Computed values

With ωB97M-V//ωB97X-D3(BJ), we obtain for gaseous WF6(NHMe2) (name: (dimethylamine)hexafluorotungsten) a ΔE for relaxation of the cation from the neutral geometry to a weakly bound fragment complex of -3.03 eV and a ΔE for relaxation of the anion from the neutral geometry to a weakly bound fragment complex of -0.78 eV. Calculations on gaseous SiHFI (name: fluoroiodosilyl radical) with ωB97M-V//ωB97X-D3(BJ) yield an energy change on structural relaxation of the cation after vertical ionization of -1.06 eV and an E(anion//anion) − E(anion//neutral) of -0.86 eV. With ωB97M-V//ωB97X-D3(BJ), we obtain for gaseous AlCl2(StBu) (name: (tert-butanethiolato)dichloroaluminium) an energy change on structural relaxation of the cation after vertical ionization of -0.50 eV. With ωB97M-V//ωB97X-D3(BJ), we obtain for gaseous InMeEt (name: ethyl(methyl)indium) an energy change on structural relaxation of the cation after vertical ionization of -1.02 eV and an E(anion//anion) − E(anion//neutral) of -0.38 eV. Calculations on gaseous Y(OH) (name: hydroxoyttrium) with ωB97M-V//ωB97X-D3(BJ) yield an energy change on structural relaxation of the cation after vertical ionization of -0.05 eV. Calculations on gaseous GeH3(OMe) (name: methoxygermane) with ωB97M-V//ωB97X-D3(BJ) yield an energy change on structural relaxation of the cation after vertical ionization of -0.52 eV. With ωB97M-V//ωB97X-D3(BJ), we obtain for gaseous BEtCl (name: chloro(ethyl)boron) an energy change on structural relaxation of the cation after vertical ionization of -1.34 eV and an E(anion//anion) − E(anion//neutral) of -0.57 eV. With ωB97M-V//ωB97X-D3(BJ), we obtain for gaseous Mo(C2H4)(CO)2 (name: dicarbonyl(ethylene)molybdenum) (remark: a ground state's spin is unsure) an energy change on structural relaxation of the cation after vertical ionization of -0.35 eV. Calculations on gaseous Ru(NMe2)2 (name: bis(dimethylamido)ruthenium) with ωB97M-V//ωB97X-D3(BJ) yield an energy change on structural relaxation of the cation after vertical ionization of -0.24 eV. With ωB97M-V//ωB97X-D3(BJ), we obtain for gaseous PhNHMe (name: N-methylaniline) an energy change on structural relaxation of the cation after vertical ionization of -0.28 eV. Calculations on gaseous SnH(NMe2)2 (name: bis(dimethylamido)hydridotin) with ωB97M-V//ωB97X-D3(BJ) (remark: spin-contaminated) yield an energy change on structural relaxation of the cation after vertical ionization of -0.73 eV. With ωB97M-V//ωB97X-D3(BJ), we obtain for gaseous BrO2 (name: bromine dioxide) (remark: spin-contaminated) an energy change on structural relaxation of the cation after vertical ionization of -0.01 eV. With ωB97M-V//ωB97X-D3(BJ), we obtain for gaseous P(CF3)3 (name: tris(trifluoromethyl)phosphine) an energy change on structural relaxation of the cation after vertical ionization of -0.81 eV. Calculations on gaseous Sn(CH2tBu)Cl3 (name: trichloro(neopentyl)tin) with ωB97M-V//ωB97X-D3(BJ) (remark: the ion is at best metastable) yield an energy change on structural relaxation of the cation after vertical ionization of -0.75 eV. Calculations on gaseous BF(OH)2 (name: fluorodihydroxyborane) with ωB97M-V//ωB97X-D3(BJ) yield an energy change on structural relaxation of the cation after vertical ionization of -0.41 eV. Calculations on gaseous SiH2(CO) (name: carbonyldihydridosilicon) with ωB97M-V//ωB97X-D3(BJ) yield an energy change on structural relaxation of the cation after vertical ionization of -0.52 eV.